Calculated properties

one-shot HSE06 on r2SCAN+rVV10 orbitals and geometries run on unsupported 4-cation-layer (010) slab cleaved from ferroelectric o-Hf₀.₅Zr₀.₅O₂ (Pca21), P ∥ c, alternating Hf/Zr planes, unpassivated (remark: this method missed its lab check; the k-mesh can miss a band edge) finished: IP (bulk VBM, average of both sides) = 8.46 eV
r2SCAN+rVV10 run on unsupported 8-cation-layer (011) slab cleaved from ferroelectric o-ZrO₂ (Pca21), polar axis along c, each face with 1 × (2 N substituted for 3 O) per 38 Å² surface cell (remark: not checked against measurements; it may have no barrier to the lower form; only metastable; the k-mesh can miss a band edge) finished: ionisation energy E_I on the P+ side = 4.63 eV, ionization energy of the negative polar surface = 5.57 eV, depth of the conduction band minimum below the vacuum level of the positive polar face = 2.21 eV, EA (negative polar face) = 3.15 eV, calculated energy band gap (counting any surface states) = 2.4 eV
HSE06 on r2SCAN+rVV10 geometries run on vacuum-separated HfO₂ (111) slab containing 3 cation layers and constructed from the monoclinic structure (space group P21/c), 4 H₂O(ads) per side per cell, cell area 49 Å² (remark: not checked against measurements; sensitive to the arrangement of H; the k-mesh can miss a band edge) finished: ionization energy averaged over both surfaces = 7.06 eV, electron affinity χ (two-surface average) = 1.02 eV, calculated energy band gap (counting any surface states) = 6.0 eV
r2SCAN+rVV10 run on wurtzite GaN (101̄0) slab model (space group P63mc, 6 cation layers, no substrate), clean surface (remark: not checked against measurements; the k-mesh can miss a band edge) finished: ionization energy averaged over both surfaces = 5.92 eV, electron affinity χ (two-surface average) = 3.95 eV, calculated energy band gap (counting any surface states) = 2.0 eV